When a shorted capacitor of polar (Pca21) Hf0.5Zr0.5O2 (001) between Ti-ended TiN(111) electrodes (8 cation planes thick, ordered alloy, rock-salt TiN strained to fit the film, abrupt single-domain model, polarization counted from cubic fluorite, polarized from bottom to top, with one added O atom between cation planes 6 and 7 from the bottom, one per 79 Å², neutral cell) is calculated with RPBE on r2SCAN+rVV10 geometries (remark: not checked against measurements; the film became distorted at an interface), the formation energy of the added O, relative to O2 at 0 K, uncorrected is -3.90 eV.